Calculated properties

We ran r2SCAN on HSE06 geometries on the B_Al–Ca_Al pair in AlN (aluminum nitride) (charge +1, spin 1, about C1 symmetry, nucleus: Al with 4 N at 1.86 to 1.91 Å, 4.52 Å from the atom with the most spin) (remark: the isotropic part lacks core polarization) and found that its a_iso(²⁷Al) is -13.3 MHz and its b(²⁷Al) = (A∥ − A_iso)/2 is 0.35 MHz.

We ran r2SCAN on HSE06 geometries on Ga on Al's site next to La on Al's site in alpha-Al2O3 [R-3c] (charge +1, spin 1/2, about C1 symmetry, nucleus: Al with 6 O at 1.85 to 1.98 Å, 1.87 Å from the atom with the most spin) (remark: the isotropic part lacks core polarization) and found that its a_iso(²⁷Al) is -12.1 MHz and its b(²⁷Al) = (A∥ − A_iso)/2 is 0.64 MHz.